Formula	System	Functional	Remark	Standard Gibbs energy change (ΔG°, 25 °C) [kJ/mol]
the aqueous conversion of [Cu(SO3)(H2O)3] (square pyramidal, doublet, ligand bound by 2 O) to [Cu(SO3)(H2O)2] (square planar, doublet, ligand bound by 2 O)	balanced by liquid water; ligand, in any protonation state: sulfite	PBE0-D3(BJ)/SMD//B3LYP-D4 with no outer waters	not checked against measurements	3.8
aqueous conversion of [Nb(C6H6O7)(OH)3] (distorted octahedral, singlet, ligand bound by 1 alcohol O and 2 carboxyl O, protonated at carboxyl O ×2) to [Nb(C6H6O7)(OH)3(H2O)] (octahedral, singlet, ligand bound by 1 alcohol O and 1 carboxyl O, protonated at carboxyl O ×2)	balanced by liquid water; ligand, in any protonation state: citrate	r2SCAN-D4/SMD//B3LYP-D4 with no outer waters	not checked against measurements	8.5